Calculated properties

Calculations on a zinc-site vacancy (V$_{\mathrm{Zn}}$) in Ag$_2$ZnSiTe$_4$ (I-4, no. 82) with r2SCAN+rVV10 with HSE06 band edges (remark: further charges may be stable) yield a (−/2−) CTL above the VBM of 0.29 eV and a (−/2−) CTL below the CBM of 1.27 eV.
With r²SCAN, we obtain for a Zr$_3$TiZn$_8$(0001) slab (R3m, no. 160) (Zr-terminated, with Zn beneath and, on the other side, terminated by 3 Zn, with Zr, Zn and Ti beneath) a mean E$_{surf}$ of 1.70 J/m² and a directionally averaged mean tensile surface stress f of 1.6 N/m.
Calculations on the (100) surface of RuRhZnSn (F-43m) (ending in half a plane of RuRh over ZnSn) with r²SCAN yield a tensile surface stress τ averaged over in-plane directions of 1.4 N/m.
Calculations on a Mn$_2$As(001) slab (P4/nmm, no. 129) (Mn-terminated, with As beneath) with r²SCAN yield an electron work function of 3.63 eV.
Calculations on a gallium-on-magnesium antisite defect (Ga$_{\mathrm{Mg}}$) in AgMg$_2$GaTe$_4$ (I-42m, no. 121) (in the growth environment that most promotes this defect) with r2SCAN+rVV10 with HSE06 band edges yield a defect formation energy ΔH$_D$,q (q = +1, E$_F$ = E$_V$) of -0.72 eV and a defect formation energy ΔH$_D$,q (q = -1, E$_F$ = E$_V$) of 2.67 eV.
Calculations on an aluminum-for-magnesium substitution (Al$_{\mathrm{Mg}}$) in Mg$_5$CdO$_6$ (C2/m, no. 12) (Wyckoff position 2a at (0, 0, 0), chemical potentials most favourable to the defect) with r2SCAN with HSE06 band edges yield a defect formation energy ΔH$_D$,q (q = +1, E$_F$ = E$_V$) of -1.88 eV and a defect formation energy ΔH$_D$,q (q = 0, E$_F$ = E$_V$) of 2.65 eV.
Calculations on a carbon-for-arsenic substitution (C$_{\mathrm{As}}$) in Ca$_3$AsCl$_3$ (Pm-3m, no. 221) with r2SCAN+rVV10 with HSE06 band edges yield an emission linewidth at 300 K for electron capture by the 0 charge state of 0.46 eV.
Calculations on a selenium-site vacancy (V$_{\mathrm{Se}}$) in Ag$_2$CdSiTeSe$_3$ (Cm, no. 8) (Wyckoff position 2a (0.85, 0, 0.7)) with r2SCAN+rVV10 with HSE06 band edges yield a zero-phonon line for hole capture in charge state -1 of 1.02 eV, a reorganization energy for hole capture by the q = -1 defect of 0.17 eV, a mean phonon energy E$_{ph}$ for capture of a hole by the -1 charge state of 26 meV, a classical activation energy for non-radiative capture of a hole by the defect with charge -1 of 1.03 eV, a free-to-bound emission peak (radiative hole capture, initial q = -1) of 0.84 eV and a full width at half maximum of the emission band at 300 K for hole capture at charge -1 of 0.23 eV.